DFT results

Ca3Ni8Sn (R3m) / DFT (r2SCAN) / ω$_{p}$: 2.48 eV / rms Fermi velocity ⟨v_F²⟩^(1/2): 2.20 ×10⁵ m/s / electrical resistivity times electron MFP: 18.8 ×10⁻¹⁶ Ω m² / smallest intraband plasma frequency: 2.09 eV / largest principal plasma frequency: 2.65 eV / resistivity scaling figure of merit ρλ for the best axis: 16.7 ×10⁻¹⁶ Ω m²
CaIn$_{2}$Ga (I4/mmm) / DFT (r2SCAN) / ω$_{p}$: 6.24 eV / rms Fermi velocity ⟨v_F²⟩^(1/2): 9.01 ×10⁵ m/s / electrical resistivity times electron MFP: 12.3 ×10⁻¹⁶ Ω m² / smallest intraband plasma frequency: 5.27 eV / largest principal plasma frequency: 6.67 eV / resistivity scaling figure of merit ρλ for the best axis: 11.3 ×10⁻¹⁶ Ω m²
MnPdCu4 (C2/m) / DFT (r2SCAN) / ω$_{p}$: 6.36 eV / rms Fermi velocity ⟨v_F²⟩^(1/2): 7.84 ×10⁵ m/s / electrical resistivity times electron MFP: 10.2 ×10⁻¹⁶ Ω m² / smallest intraband plasma frequency: 5.74 eV / largest principal plasma frequency: 7.00 eV / resistivity scaling figure of merit ρλ for the best axis: 8.52 ×10⁻¹⁶ Ω m²
intermetallic TmNi4Cd (F-43m) / DFT (r2SCAN) / ω$_{p}$: 3.77 eV / rms Fermi velocity ⟨v_F²⟩^(1/2): 3.43 ×10⁵ m/s / electrical resistivity times electron MFP: 12.3 ×10⁻¹⁶ Ω m²